Simulation summary

compound, space group, system, theory, remark, result
ScCl3, R-3, "sheet, 2 layers", LDA, -, cleavage energy 0.2 J m-2
CuNi, C2/m, "(110) face, 7.1 Å film", GGA-PBEsol, -, ⟨d_NN⟩ 2.379 Å; slab thickness between the outermost nuclei 6.163 Å; minimum atomic pair distance r_min 2.322 Å
tetragonal rutile vanadium(IV) oxide, -, -, r²SCAN, -, density of states within about 0.4 eV of the Fermi energy 0.465 states/eV per atom; spin polarisation of the electronic states near the Fermi level 99.50 %; max. atomic spin moment m_s 1.119 μ_B
ordered Ga0.75Al0.25As, R3m, "(11-20) face, 10.0 Å film", GGA-PBEsol, -, surface energy σ 0.7 J m-2
Au5AgIn2O4, Pm, -, SevenNet-0 (machine-learned potential), -, bulk modulus B 91 GPa
AlBN2, Cm, "(010) face, 5.3 Å film", GGA-PBEsol, -, ionisation energy 5.1 eV
AlGa3P2As2, R3m, "neutral phosphorus-on-gallium antisite defect (PGa) (next to 3 As and 1 P), 32-atom cell, from the pure elements", PET-MAD-S 1.6 (machine-learned potential), -, formation energy 2.3 eV
Ge, P43212, "(001) surface, 5.3 Å film, hydrogen-capped", HSE06@PBE, -, ionisation energy 5.6 eV
lead zirconate titanate 50/50, Pmm2, "tantalum-for-zirconium substitution (TaZr), 1 in 4", GGA-PBE, -, length of lattice vector a 4.039 Å; unit-cell parameter b 8.028 Å; lattice constant c 4.343 Å; avg. dopant–NN distance (5 neighbors) 1.978 Å; ΔV_atom/V_atom -2.344 %
NbYBe2Si2, P-3m1, -, GGA-PBE, -, softest optical mode frequency at q = 0 (negative if unstable) 165.2 cm^-1
CsCrAs2Te7, C2, -, SCAN, -, net spin moment 0.3 μ_B/atom
TiZrSr2O6, I4/m, "(100) face, 8.4 Å film", MACE-MPA-0 (machine-learned potential), -, surface energy σ 1.0 J m-2
In2NP, P3m1, "(11-20) face, 7.8 Å film", MACE-MPA-0+D3(BJ) (machine-learned potential), -, surface energy σ 0.7 J m-2
Al4PAs2Sb, Cm, "(010) face, 6.1 Å film", HSE, "doubtful: the step to a band edge, which was taken from another method's bands, may not hold here", calculated band-gap energy 0.8 eV
CoFe5, Cmmm, "(010) face, 4.0 Å film", r²SCAN, -, calculated band-gap energy 0.0 eV
LuTlAsCl, R3m, "sheet, 1 layer", PBE+D3(BJ), doubtful, ionisation energy 5.0 eV